Calculated properties

We ran r2SCAN meta-GGA on Pd5CuAu6 [Immm] and found that its mean Bader effective charge QB of Pd is 0.05 e, its mean Bader effective charge QB of Cu is 0.42 e and its mean Bader effective charge QB of Au is -0.11 e.
When CaPtCuGa2 [P4/nmm] is calculated with r2SCAN meta-GGA, the mean Bader effective charge QB of Ca is 1.45 e, the mean Bader effective charge QB of Pt is -1.51 e, the mean Bader effective charge QB of Cu is -0.42 e and the mean Bader effective charge QB of Ga is 0.24 e.
When V2MoCr2 [R-3m] is calculated with r2SCAN meta-GGA, the mean Bader effective charge QB of V is 0.52 e, the mean Bader effective charge QB of Mo is -0.64 e and the mean Bader effective charge QB of Cr is -0.20 e.
We ran r2SCAN meta-GGA on Sc2Pt5Si3 [Cmc21] and found that its mean Bader effective charge QB of Sc is 1.69 e, its mean Bader effective charge QB of Pt is -1.32 e and its mean Bader effective charge QB of Si is 1.08 e.
We ran r²SCAN+rVV10 on Cs3Pu2HfTe6 [C2/m] and found that its mean Bader effective charge QB of Cs is 0.75 e, its mean Bader effective charge QB of Pu is 1.52 e, its mean Bader effective charge QB of Hf is 1.88 e and its mean Bader effective charge QB of Te is -1.19 e.
When BaP4Te2 [Pnma] is calculated with r²SCAN+rVV10, the mean Bader effective charge QB of Ba is 1.43 e, the mean Bader effective charge QB of P is -0.14 e and the mean Bader effective charge QB of Te is -0.44 e.
When Y2Cu4GaGe3 [P-4m2] is calculated with r2SCAN meta-GGA, the mean Bader effective charge QB of Y is 1.73 e, the mean Bader effective charge QB of Cu is -0.38 e, the mean Bader effective charge QB of Ga is -0.03 e and the mean Bader effective charge QB of Ge is -0.64 e.
When GdPdGe [Pmmn] is calculated with r2SCAN meta-GGA, the mean Bader effective charge QB of Gd is 1.59 e, the mean Bader effective charge QB of Pd is -0.96 e and the mean Bader effective charge QB of Ge is -0.63 e.